When a freestanding sheet of HfSTe (on the lattice of ReSTe) is calculated with GGA-PBE, the mean distance to the nearest neighbour is 2.626 Å, the height between the outermost atoms is 3.866 Å and the mean distance from the Hf site to its 3 nearest neighbours is 2.460 Å.
When FeMnPt2 in #119 (-1.5% uniaxial strain along [001], other dimensions held) is calculated with GGA-PBE, the mean distance to the nearest neighbour is 2.670 Å, the shortest distance from Mn to its first shell of neighbours is 2.670 Å and the longest distance from Mn to its first shell of neighbours is 2.732 Å.
When monoclinic Ag2CO3 (+2.4% shear strain between [100] and [010]) is calculated with GGA-PBE, the mean distance to the nearest neighbour is 1.604 Å, the shortest distance from O to its first shell of neighbours is 1.295 Å and the longest distance from O to its first shell of neighbours is 1.313 Å.
When PrPd2Sb2 in I4/mmm (on the lattice of PrNi2Sb2) is calculated with GGA-PBE, the mean distance to the nearest neighbour is 2.732 Å and the mean distance from the Pd site to its 4 nearest neighbours is 2.576 Å.
We ran GGA-PBE on a freestanding sheet of Sc2Se2Te (+0.75% biaxial strain in its plane) and found that its mean distance to the nearest neighbour is 2.760 Å, its height between the outermost atoms is 6.430 Å, its shortest distance from Sc to its first shell of neighbours is 2.635 Å and its longest distance from Sc to its first shell of neighbours is 2.899 Å.
When a freestanding sheet of MoS3 is calculated with GGA-PBEsol, the mean distance to the nearest neighbour is 2.190 Å, the height between the outermost atoms is 6.136 Å, the lattice constant a is 4.447 Å, the lattice constant b is 7.552 Å and the mean distance from the S site to its first shell of neighbours is 2.265 Å.
We ran GGA-PBE on Al5V in #167 (+2% biaxial strain in the (0001) plane, other dimensions held) and found that its mean distance to the nearest neighbour is 2.724 Å, its shortest distance from Al to its first shell of neighbours is 2.716 Å and its longest distance from Al to its first shell of neighbours is 3.109 Å.
We ran r²SCAN on HgPt3 in #221 (+1.6% biaxial strain in the (111) plane, other dimensions held) and found that its mean distance to the nearest neighbour is 2.872 Å, its shortest distance from Pt to its first shell of neighbours is 2.872 Å and its longest distance from Pt to its first shell of neighbours is 2.902 Å.
We ran GGA-PBEsol on V3Sb2Se3 in P-62m (+2.4% uniaxial strain along [0001], other dimensions held) and found that its mean distance to the nearest neighbour is 2.564 Å, its shortest distance from Se to its first shell of neighbours is 2.469 Å and its longest distance from Se to its first shell of neighbours is 2.481 Å.
When ordered CoGe0.5Si0.5 in #4 (+3% biaxial strain in the (001) plane, other dimensions held) is calculated with GGA-PBEsol, the mean distance to the nearest neighbour is 2.339 Å, the shortest distance from Si to its first shell of neighbours is 2.307 Å and the longest distance from Si to its first shell of neighbours is 2.856 Å.
When Ag2NbO6Ta in #146 (+2.4% biaxial strain in the (11-20) plane, other dimensions held) is calculated with r²SCAN, the mean distance to the nearest neighbour is 2.017 Å, the shortest distance from Ta to its first shell of neighbours is 1.890 Å and the longest distance from Ta to its first shell of neighbours is 2.192 Å.
When α-CsO4Re is calculated with GGA-PBEsol (remark: doubtful), the mean distance to the nearest neighbour is 1.968 Å.
When ordered HgS0.5Se0.5 in #115 (+1% uniaxial strain along [001], other dimensions held) is calculated with GGA-PBEsol, the mean distance to the nearest neighbour is 2.593 Å, the shortest distance from Se to its first shell of neighbours is 2.658 Å and the longest distance from Se to its first shell of neighbours is 2.658 Å.
We ran GGA-PBE on CdCs4HgTe2 in #166 (+2% biaxial strain in the (0001) plane, other dimensions held) and found that its mean distance to the nearest neighbour is 3.948 Å, its shortest distance from Hg to its first shell of neighbours is 3.945 Å and its longest distance from Hg to its first shell of neighbours is 4.021 Å.
We ran r²SCAN on a freestanding sheet of SSeTi and found that its mean distance to the nearest neighbour is 2.459 Å, its height between the outermost atoms is 3.101 Å, its lattice constant a is 3.487 Å, its lattice constant b is 6.046 Å and its mean distance from the Ti site to its 6 nearest neighbours is 2.490 Å.
We ran GGA-PBEsol on GaN8ScY6 in #10 (+2.4% biaxial strain in the (001) plane, other dimensions held) and found that its mean distance to the nearest neighbour is 2.374 Å, its shortest distance from N to its first shell of neighbours is 2.289 Å and its longest distance from N to its first shell of neighbours is 2.484 Å.
When Ta2Ru3Al3 in Pmmm (on the lattice of Ta2Ru3Co3) is calculated with GGA-PBE, the mean distance to the nearest neighbour is 2.627 Å and the mean distance from the Al site to its 12 nearest neighbours is 2.664 Å.
We ran GGA-PBEsol on a freestanding sheet of Bi2SnTe4 and found that its mean distance to the nearest neighbour is 3.077 Å, its height between the outermost atoms is 11.17 Å, its lattice constant a is 4.369 Å and its mean distance from the Sn site to its 6 nearest neighbours is 3.126 Å.
We ran r²SCAN on C6Ta4TiW in #12 (+2.4% biaxial strain in the (100) plane, other dimensions held) and found that its mean distance to the nearest neighbour is 2.235 Å, its shortest distance from W to its first shell of neighbours is 2.245 Å and its longest distance from W to its first shell of neighbours is 2.278 Å.
When MoS2Se2W in #8 (+1.5% biaxial strain in the (100) plane, other dimensions held) is calculated with r2SCAN+D3(BJ), the mean distance to the nearest neighbour is 2.451 Å, the shortest distance from S to its first shell of neighbours is 2.400 Å and the longest distance from S to its first shell of neighbours is 2.427 Å.
When a freestanding sheet of Mo3S8Ta is calculated with r²SCAN, the mean distance to the nearest neighbour is 2.412 Å, the height between the outermost atoms is 3.109 Å, the lattice constant a is 3.237 Å, the lattice constant b is 11.21 Å and the mean distance from the S site to its 3 nearest neighbours is 2.421 Å.
When LiNb2O5 in #65 (+2.25% uniaxial strain along [010], other dimensions held) is calculated with r²SCAN, the mean distance to the nearest neighbour is 2.078 Å, the shortest distance from Li to its first shell of neighbours is 2.788 Å and the longest distance from Li to its first shell of neighbours is 2.869 Å.
We ran GGA-PBEsol on CdHgSSe in #25 (on the lattice of HgZnSSe) and found that its mean distance to the nearest neighbour is 2.459 Å and its mean distance from the Cd site to its 4 nearest neighbours is 2.476 Å.
When MoSe8V3 in #12 (-2.4% biaxial strain in the (001) plane, other dimensions held) is calculated with GGA-PBEsol, the mean distance to the nearest neighbour is 2.432 Å, the shortest distance from Se to its first shell of neighbours is 2.420 Å and the longest distance from Se to its first shell of neighbours is 2.470 Å.